Simulation summary

compound	symmetry	functional	result	experiment
monoclinic Cu₂ZnSiTe₂S₂	C2	r2SCAN shifted to the HSE06 gap	refractive index nc at 589 nm 3.12; real part of the refractive index for E ∥ b at 589 nm 3.16; index of refraction for 589 nm light polarized perpendicular to the bc-plane 3.36	-
monoclinic La₂Mg₃Ni₂In	Cm	r2SCAN	bulk elastic modulus 58 GPa	-
orthorhombic Sc₂Rh₅Sn	Pbam	r2SCAN	unscreened free-carrier plasma energy ħω_p 3.08 eV; smallest principal Drude plasma energy ħω_p 2.90 eV; lowest plasmon energy ħω_pl 11.54 eV; solar absorptance of an opaque sample 43 %; VLT (10 nm film) 16 %; width of the hyperbolic frequency range 0.00 eV	-
monoclinic La₃RhSi₃	C2/m	r2SCAN	volume per atom 23.8 A^3/atom	-
trigonal RaAl₂Si₂O₈	P3̄	r2SCAN	basal-plane hole effective mass 18 mₑ; hole effective mass along the c axis 2.5 mₑ	-
orthorhombic V₂FeSi	Ama2	r2SCAN	C11 330 GPa; C12 86.2 GPa; C13 86.4 GPa; C22 328 GPa; C23 129 GPa; C33 329 GPa	-
monoclinic Zr₃Zn₂	C2/m	r2SCAN	g(EF) 0.61 per eV per atom	-
Zn2Ga10Sn	Fmmm	r2SCAN	tin 5s occupation number per atom 1.7; barycentre of the filled part of the Sn 5s band referenced to the Fermi energy -6.23 eV; tin 5p occupation number per atom 2.3; barycentre of the filled part of the Sn 5p band referenced to the Fermi energy -2.90 eV	-
monoclinic K₂SnSeS	P2₁/m	r2SCAN+rVV10	splitting of the top two valence bands 0.27 eV	-
tetragonal SrRuOsP₂	I4̄m2	r2SCAN	avg. Bader charge (Sr) 1.45 e; avg. Bader charge (Ru) -0.14 e; avg. Bader charge (Os) -0.31 e; avg. Bader charge (P) -0.50 e	-
tetragonal TiV₄Cr	P4/mmm	r2SCAN	ρλ along the worst axis 20.1 ×10⁻¹⁶ Ω m²; degree of transport spin polarisation 4 %	-
MnAlF5	Cmcm	HSE06	max abs(m) in Mn atomic spheres 4.20 μ_B	MnAlF5 (phase not stated): ordered moment 4.05 μB (for Mn, 1.2 K)
orthorhombic Sc₂GaSb	Cmcm	r2SCAN	ε2^inter(0.5 eV) 17; ε2^inter(0.75 eV) 22; ε2^inter(1 eV) 21; ε2^inter(1.25 eV) 18; ε2^inter(1.5 eV) 18; ε2^inter(2 eV) 19	-
monoclinic RbAgSe₃	C2/c	r2SCAN+rVV10	volume per atom 29.1 A^3/atom	-
Y2RhIn3	Pmm2	r2SCAN	minimum Rh–In interatomic distance 2.69 Å; first-neighbor distance r(In–In) 2.81 Å; minimum Y–Rh interatomic distance 2.94 Å; minimum Y–In interatomic distance 3.08 Å	-
Li2Cu(AsO4)(CO3)	P21/m	r2SCAN	theoretical smallest direct band-gap energy Eg,dir 0.64 eV	-